According to LDA, InAu2Sb(100) in Pmmn, no. 59 (film 8.8 angstroms in thickness) (remark: doubtful: it includes the strain energy of another functional's geometry) has a surface energy per unit area of 1.0 J m⁻².
According to rMS-RPBEl, SrWGaO5(110) in C2/c, no. 15 (film 10.3 angstroms in thickness) (remark: doubtful: it includes the strain energy of another functional's geometry) has a surface energy per unit area of 0.6 J m⁻².
According to r²SCAN, TaCu5(110) in P4/mmm, no. 123 (film 5.7 angstroms in thickness) has a surface energy per unit area of 2.0 J m⁻².
According to HSE06, KMg2Cd2As3(11-20) in R-3m, no. 166 (film 8.8 angstroms in thickness) has a surface energy per unit area of 0.5 J m⁻².